Computed values

Within r2SCAN+D3(BJ), O$_2$SSeTh$_2$ (P4mm, No. 99) (remark: doubtful: it includes the strain energy of another functional's geometry) is found to have a mixing energy relative to ThOSe and ThOS in the P4/nmm structure of 10.39 meV/atom.
O$_4$S$_3$SeTh$_4$ (I4mm, No. 107) was studied in LDA (remark: doubtful: it includes the strain energy of another functional's geometry), where its mixing energy relative to ThOSe and ThOS in the P4/nmm structure equals 8.312 meV/atom.